Compound & Symmetry & Method & Result \\
\hline
MnW$_{17}$S$_{36}$ & No. 38 & HSE06 & computed energy gap 0.57 eV \\
LaYO3 & Cm & HSE06 & magnetization M 0.00 μB per atom \\
Ir3PdSi2 & P-4m2 & r²SCAN & ΔH$_{f}$ -0.59 eV per atom \\
L21 Ru$_{2}$NbAl & - & r²SCAN & shear modulus of elasticity 135 GPa; Young's modulus 342 GPa \\